When a Hf atom (in C6H19HfInN3O2; bonded to O and 3 N) of the adsorbed product of the step In-O-H* + Hf(NMe2)4 → In-O-Hf(NMe2)3* + HNMe2 (earlier: InMe3 binds at O-H and loses Me as CH4, then H2O replaces the grafted group's Me with OH, releasing CH4 (twice)) on hydroxylated α-cristobalite SiO$_2$(101) (single silanols, 4.9 OH/nm²) (coverage 0.61 per nm²) is calculated with PBEsol ΔSCF on r2SCAN+rVV10 geometries (remark: its lab check passed, but had no case like this; its calibration, in a metal, may not carry over; the product may have lower forms; less sure for a transition metal in a compound), the Hf 4f7/2 core ionization energy (relative to the vacuum level of the surface with no adsorbate, calibrated using one experimental peak) is 21.15 eV.
We ran r2SCAN ΔSCF on r2SCAN+rVV10 geometries on a surface Hf atom (bonded to 6 O, and to I of the adsorbate; 3.1 Å below the adsorbate-free surface's top heavy atom) beside intact adsorbed HfI4 on amorphous HfO$_2$ bearing 6.7 OH groups per square nanometer (coverage 0.84 per nm²) (remark: its lab check passed, but had no case like this; one small patch, and a learned potential made the glass; its calibration, in a metal, may not carry over; less sure for a transition metal in a compound) and found that its Hf 4f7/2 core ionization energy (relative to the vacuum level of the surface with no adsorbate, calibrated using one experimental peak) is 20.92 eV.
We ran HSE06 ΔSCF on r2SCAN+rVV10 geometries on a Hf atom (in HfI3; bonded to 3 I, and to 3 N of the surface) of reacted HfI4 (split into HfI3 (on N) and I (on Si)) on amorphous Si$_3$N$_4$ (NH$_2$: 4.3 nm⁻², NH: 4.3 nm⁻²) (coverage 0.86 per nm²) (remark: its lab check passed, but had no case like this; one small patch, and a learned potential made the glass; the surface is metastable, as it has a lower form; its calibration, in a metal, may not carry over; other products may be lower; less sure for a transition metal in a compound) and found that its Hf 4f7/2 core ionization energy (relative to the vacuum level of the surface with no adsorbate, calibrated using one experimental peak) is 20.34 eV.
We ran RPBE ΔSCF on r2SCAN+rVV10 geometries on a Hf atom (bonded to 4 Br, and to O of the surface) of intact adsorbed HfBr4 on O-terminated TiN(111) (1 ML of O on the sites of the next N layer, with H on one third of the O atoms) (coverage 1.08 per nm²) (remark: its lab check passed, but had no case like this; an idealized termination; its calibration, in a metal, may not carry over; less sure for a transition metal in a compound) and found that its Hf 4f7/2 core-electron binding energy (CEBE) from E$_F$ on a scale anchored to one measured line is 16.58 eV.
When a Hf atom (in Cl3Hf; bonded to 3 Cl, and to 2 Si of the surface) of reacted HfCl4 (split into Cl3Hf (on Si) and Cl (on Si)) on bare Si(111), with adatoms and rest atoms (2×2) (coverage 0.65 per nm²) is calculated with PBEsol ΔSCF on r2SCAN+rVV10 geometries (remark: its lab check passed, but had no case like this; the real surface's full reconstruction is left out; its calibration, in a metal, may not carry over; other products may be lower; less sure, as electrons probably drifted into a level that the hole pulls down; less sure for a transition metal in a compound), the Hf 4f7/2 core ionization energy (relative to the vacuum level of the surface with no adsorbate, calibrated using one experimental peak) is 20.70 eV.
When a Hf atom (in C6H18HfN3; bonded to 3 N, and to 3 O of the surface) of the adsorbed product of the step Hf(NMe2)4 → Hf(NMe2)3* + NMe2* on bare (101) surface of anatase TiO$_2$ (coverage 0.86 per nm²) is calculated with HSE06 ΔSCF on r2SCAN+rVV10 geometries (remark: its lab check passed, but had no case like this; its calibration, in a metal, may not carry over; the product may have lower forms; less sure for a transition metal in a compound), the Hf 4f7/2 core ionization energy (relative to the vacuum level of the surface with no adsorbate, calibrated using one experimental peak) is 21.78 eV.
When a Hf atom (in C9H24HfN3; bonded to 3 N, and to Ge of the surface) of the adsorbed product of the step Ge-H* + Hf(NEtMe)4 → Ge-Hf(NEtMe)3* + HNEtMe on Ge(100)-(2×1), with one H on each dimer atom (coverage 0.78 per nm²) is calculated with HSE06 ΔSCF on r2SCAN+rVV10 geometries (remark: its lab check passed, but had no case like this; its calibration, in a metal, may not carry over; the product may have lower forms; less sure for a transition metal in a compound), the Hf 4f7/2 core ionization energy (relative to the vacuum level of the surface with no adsorbate, calibrated using one experimental peak) is 19.91 eV.